First-principles data

Crystal  Space group  System  Theory  Remark  Result
cubic FIn2La6N  No. 225  -  hybrid DFT (HSE06)  -  D(E) averaged from about 0.4 eV below to about 0.4 eV above E_F 0.524 states/eV per atom
monoclinic Au6CaZn6  No. 12  neutral Zn monovacancy (V_{Zn}) (site 1 of 2), 26-atom supercell  DFT (r2SCAN)  -  D(E) averaged from about 0.4 eV below to about 0.4 eV above E_F 0.289 states/eV per atom
orthorhombic AgCuSi2Zr  No. 22  -  hybrid DFT (HSE06)  -  D(E) averaged from about 0.4 eV below to about 0.4 eV above E_F 0.187 states/eV per atom
Fe2Ga2S5  -  sheet  DFT-PBEsol  doubtful: the cells may be in different spin or electronic states, so their differences needn't come from the stated change  D(E) averaged from about 0.4 eV below to about 0.4 eV above E_F 0.417 states/eV per atom
orthorhombic nitinol (TiNi)  No. 63  -  HSEsol  -  D(E) averaged from about 0.4 eV below to about 0.4 eV above E_F 0.447 states/eV per atom
Y4GaAsS2  P2/m  Cl substituting for S (site 2 of 2), 1 in 8  r2SCAN+D3(BJ)-ATM  -  D(E) averaged from about 0.4 eV below to about 0.4 eV above E_F 0.276 states/eV per atom
YbNiSb  F-43m  neutral Yb vacancy, 24-atom cell  AM05  4f moments left out  D(E) averaged from about 0.4 eV below to about 0.4 eV above E_F 0.963 states/eV per atom; total spin moment m_s of the cell 0.004 μ_B; maximum spin magnetic moment on a single atom 0.001 μ_B
hexagonal Sc2SeTe  No. 194  -  DFT (r2SCAN)  -  D(E) averaged from about 0.4 eV below to about 0.4 eV above E_F 0.464 states/eV per atom
RhPt2  I41/amd  -  hybrid DFT (HSE06)  -  D(E) averaged from about 0.4 eV below to about 0.4 eV above E_F 1.230 states/eV per atom
TiSi  Cmmm  neutral Ti vacancy, 32-atom cell  DFT-PBEsol  -  D(E) averaged from about 0.4 eV below to about 0.4 eV above E_F 0.635 states/eV per atom
TiWRh3Co3  P-4m2  neutral W-on-Rh antisite (next to 4 Co, 4 Rh and 4 Ti), 32-atom cell  DFT (r2SCAN)  -  D(E) averaged from about 0.4 eV below to about 0.4 eV above E_F 0.767 states/eV per atom
tetragonal Al4PdPt3Sr2  No. 115  -  rMGGAC  -  D(E) averaged from about 0.4 eV below to about 0.4 eV above E_F 0.465 states/eV per atom
cubic CaNi3O4  No. 223  S incorporated on the O sublattice (S_{O}), on 1 of 16 sublattice sites  MS-B86bl  -  D(E) averaged from about 0.4 eV below to about 0.4 eV above E_F 0.312 states/eV per atom
rhombohedral F6MoSr  No. 148  In incorporated on the Mo sublattice (In_{Mo}), on 1 of 4 sublattice sites  DFT (r2SCAN)  doubtful: the cells may differ in a second way, such as a distortion that only some of them made, so their differences needn't come from the stated change  D(E) averaged from about 0.4 eV below to about 0.4 eV above E_F 0.250 states/eV per atom
cubic Ir7Nb  No. 225  -  OFR2  -  D(E) averaged from about 0.4 eV below to about 0.4 eV above E_F 0.758 states/eV per atom
tetragonal Co6IrTa  No. 123  neutral antisite Ir on the Ta sublattice (Ir_{Ta}), 32-atom supercell  EV93  -  D(E) averaged from about 0.4 eV below to about 0.4 eV above E_F 1.193 states/eV per atom; spin polarisation near the Fermi level -38.09 %; total spin moment m_s of the cell 33.99 μ_B; maximum spin magnetic moment on a single atom 1.543 μ_B